Task: estimate the LDA on r2SCAN+rVV10 geometries result for a freestanding ZrO2 membrane with (101) faces and 6 cation layers, derived from the tetragonal P42/nmc polymorph (indexed on a 3.6 × 3.6 × 5.2 Å cell, with 2 H2O taken up on each face, doped with 1 Ge for Zr per 45 Å² cell, dopants in the outermost cation layer) (remark: not checked against measurements; sensitive to the arrangement of H).
Answer: E_vac offset change vs. undoped film (dopant-side face − far face) 0.34 eV

Task: estimate the r2SCAN result for a Ga atom (bonded to 5 O; 3.55 Å from the defect) at an O vacancy holding one H (charge -1; as H on metal; the missing O was bonded to 2 In and 2 Ga; nearest metals In at 1.6 Å, In at 2.1 Å, Ga at 2.2 Å, Ga at 2.3 Å and Zn at 3.4 Å) in amorphous InGaZnO_x (In/Ga/Zn molar ratio 2/3/1) (remark: such values missed their lab check; a learned potential made the glass; metals trap two of the electrons, and in HSE06 such forms are almost never as stable as charge +1).
Answer: ⁷¹Ga QCC (C_Q) -19.3 MHz and asymmetry parameter η of the electric field gradient tensor 0.82

Task: estimate the r2SCAN+rVV10 result for perovskite-type BaTiO3 in which strontium replaces 2 of the barium atoms and zirconium replaces 2 of the titanium atoms in 8 formula units (single SQS, zero stress, space group Cm) (remark: not checked against measurements).
Answer: ⟨Sr–X⟩ bond length 2.797 Å, shortest Sr–ligand distance 2.668 Å, effective number of neighbours coordinating strontium 11.3, maximum Sr displacement from the ideal position 0.20 Å, ⟨Ba–X⟩ bond length 2.863 Å and shortest Ba–ligand distance 2.773 Å

Task: estimate the HSE06 result for a technetium-on-aluminum substitution in α-Al2O3 [R-3c] (charge 0, spin 1, about C1 symmetry, nucleus: Tc with 6 O at 2.00 to 2.06 Å, part of the defect and with the most spin).
Answer: net spin within the atom's Voronoi cell 1.640 electrons, local s-channel spin population (PAW-sphere projection) 0.007 electrons, spin-up minus spin-down p occupation in the atom's PAW sphere 0.007 electrons, d-orbital spin population in the atom's PAW sphere 1.538 electrons and f-electron spin density integrated over the atomic PAW sphere 0.002 electrons

Task: estimate the r2SCAN+rVV10//rev-vdW-DF2 result for the reaction Co(acac)3(g) + 2 SiH4(g) → CoSi2(s) + 9/2 C2H2(g) + 6 CO(g) + 10 H2(g) (acac: acetylacetonate) (remark: this method missed its lab check, putting depositions too far uphill).
Answer: ΔE_elec of reaction 21.21 eV, reaction Gibbs energy at 200 °C with all gaseous species at partial pressures of 1 bar 6.98 eV, reaction Gibbs energy at 300 °C with all gaseous species at partial pressures of 1 bar 4.48 eV and reaction Gibbs energy at 400 °C with all gaseous species at partial pressures of 1 bar 1.97 eV

Q: What does RPBE ΔSCF on r2SCAN+rVV10 geometries give for a W atom (in Cl4W; bonded to 4 Cl, and to O and 2 Ru of the surface) of reacted WCl6 (split into Cl4W (on O and Ru) and 2 × Cl (on Ru)) on Ru(0001), with a quarter layer of O in hcp hollows (2×2) (coverage 0.99 per nm²) (remark: its lab check passed, but had no case like this; its calibration, in a metal, may not carry over; other products may be lower; less sure for a transition metal in a compound)?
A: The BE(W 4f7/2) relative to the Fermi edge with single-line experimental calibration is 32.76 eV.

Task: estimate the HISS result for Cl interstitial in amorphous Ga2O3 (at a site where it rests at charge -1 as a chloride ion, with Cl bonded to Ga at 2.63 Å, Fermi level at the conduction band minimum, against ½Cl2) (remark: a learned potential made the glass; not checked against measurements; one site in one model).
Answer: ΔEf (charge -1) -1.19 eV

Task: estimate the transition-state theory on rev-vdW-DF2 with r2SCAN+rVV10's prefactor result for a single Al adatom on clean InAs(110) (remark: the same calculation in r2SCAN+rVV10 missed its lab check on barriers; the adatom is metastable, as it's lower once it enters or rearranges the surface).
Answer: single-path hopping rate in the most favourable direction at 25 °C 4.4e+06 s⁻¹, single-path hopping rate in the most favourable direction at 100 °C 7.3e+07 s⁻¹, single-path hopping rate in the most favourable direction at 250 °C 1.8e+09 s⁻¹ and single-path hopping rate in the most favourable direction at 400 °C 1.1e+10 s⁻¹

Task: estimate the HISS result for interstitial carbon near the interface between nitrided SiO2 and 4H-SiC(11-20) (0.9 Å into the 4H-SiC from interface 2, bonded to 1 O at charge +2, bonded to 1 N + 3 Si at charge -2) (remark: one site in one model; not converged with the cell's size; its depth differs with its charge; the same calculation in HSE06 missed its lab check).
Answer: ε(+2/+1) − E_VBM, 4H-SiC 0.57 eV

Q: What does r2SCAN+rVV10 on r2SCAN geometries give for an interstitial Ge atom in a-SiO2 with an OH:Si ratio of 1:6 (EF at midgap) (remark: not checked against measurements; the glass is a bond-switching model; no lower charge was tried)?
A: The stable charge state q is 0.00 e.

Task: estimate the BEEF-vdW on rev-vdW-DF2 geometries result for an ordered monolayer of the carboxylic acid C11H5F17O2 (R-COOH → RCOO* + H*, R = 1H,1H,2H,2H-perfluorodecyl, H* on a surface anion) on bare MgO(100) (2.84 molecules per nm², 1 per cell) (remark: not checked against measurements).
Answer: per-molecule reaction energy ΔEr (from the uncoated surface and gaseous reactant, ΔEr < 0 favorable) -2.05 eV

Task: estimate the LAK on r2SCAN geometries result for an O atom (bonded to 1 In and 2 Ga; to 1 In, 2 Ga and 1 Zn without the defect; 2.65 Å from the defect) at interstitial H (charge -1; as a hydroxyl; nearest metals Zn at 2.5 Å, Zn at 2.5 Å, Ga at 2.6 Å, Ga at 2.6 Å and Ga at 2.9 Å) in amorphous InGaZnO_x (In/Ga/Zn molar ratio 1/2/1) (remark: such values missed their lab check; a learned potential made the glass; metals trap two of the electrons, and in HSE06 such forms are almost never as stable as charge +1; includes a lasting rearrangement of the glass).
Answer: ¹⁷O quadrupole coupling constant (C_Q) -4.84 MHz

Task: estimate the HISS result for B on Ga's site next to Li on Ga's site in wurtzite GaN [P63mc] (net spin 1 μB at charge -1 and 0 μB at charge -2).
Answer: generalized coordinate change ΔQ, charge states -1/-2 1.80 amu^½ Å and largest atomic displacement between the -1 and -2 charge states 0.27 Å

Task: estimate the HSE06 on r2SCAN geometries result for an O atom (bonded to 3 Ga; to 3 Ga and 1 Zn without the defect; 2.28 Å from the defect) at interstitial H (charge -1; as a hydroxyl; nearest metals Ga at 2.4 Å, Zn at 2.4 Å, Zn at 2.5 Å, Ga at 3.0 Å and Ga at 3.4 Å) in amorphous Ga-Zn oxide (Ga:Zn = 2:1) (remark: such values missed their lab check; a learned potential made the glass; metals trap two of the electrons; includes a lasting rearrangement of the glass).
Answer: ¹⁷O quadrupole coupling constant (C_Q) 4.90 MHz

Task: estimate the r2SCAN-D4//ωB97X-D3(BJ) result for the reactant complex of the gas-phase abstraction Pt(CH3)2(cod) + Br → Pt(CH2)(CH3)(cod) + HBr (doublet; cod: 1,5-cyclooctadiene) (remark: not checked against measurements).
Answer: relative enthalpy ΔH at 298 K (isolated reactants taken as zero) -116.3 kJ/mol

Q: What does r2SCAN+rVV10 give for the reaction O-H* + O-Al(OiPr)2* → (O)2Al(OiPr)* + iPrOH (later ligand exchange; following O-H* + Al(OiPr)3 → O-Al(OiPr)2* + iPrOH; the grafted Al is bonded to one O and one OH of the surface) on a-SiO2 surface with an areal OH density of 4.1 × 10¹⁴ cm⁻² (1.45 nm² surface cell) (remark: one patch of a glass that a learned potential made)?
A: The TS bond length of the new H-O bond is 1.23 Å, the saddle-point distance R(O···H) of the bond broken in the reaction is 1.19 Å, the saddle-point distance R(Al···O) of the bond broken in the reaction is 1.81 Å and the imaginary wavenumber of the transition state (lower limit) is 793 cm⁻¹.